r²SCAN run on RhRuTe4 (P21/c) finished: ε1 at 633 nm = 20, imaginary part of the dielectric function at 633 nm = 17
r²SCAN run on Zr3Sn (Pmmn) finished: ε1 at 633 nm = 2.5, imaginary part of the dielectric function at 633 nm = 23
r²SCAN run on BaPdO2 (P4/mmm) finished: ε1 at 633 nm = 3.2, imaginary part of the dielectric function at 633 nm = 1.4
r²SCAN run on NaCuZrTe2S (C2/m) finished: ε1 at 633 nm = 9.5, imaginary part of the dielectric function at 633 nm = 11
r²SCAN run on Y3Mg3Rh2Al (P-62m) finished: ε1 at 633 nm = -5.4, imaginary part of the dielectric function at 633 nm = 20
r2SCAN+rVV10 run on La8Ir3AuTe4 (R-3m) finished: ε1 at 633 nm = 9.0, imaginary part of the dielectric function at 633 nm = 5.1
r²SCAN run on Nb6RuAu (Pm-3) finished: ε1 at 633 nm = -11, imaginary part of the dielectric function at 633 nm = 37
r²SCAN run on TlV2O6 (C2/m) finished: ε1 at 633 nm = 5.1, imaginary part of the dielectric function at 633 nm = 0.73
r²SCAN run on Y2Zn2Sn (P4/mbm) finished: ε1 at 633 nm = 2.7, imaginary part of the dielectric function at 633 nm = 23
r²SCAN run on CaMo6S8 (R-3) finished: ε1 at 633 nm = 21, imaginary part of the dielectric function at 633 nm = 6.6
r2SCAN+rVV10 run on Y5Ni2Te2 (Cmcm) finished: ε1 at 633 nm = 1.7, imaginary part of the dielectric function at 633 nm = 11
r²SCAN run on Sr2NiZn6 (P-3m1) finished: ε1 at 633 nm = -14, imaginary part of the dielectric function at 633 nm = 16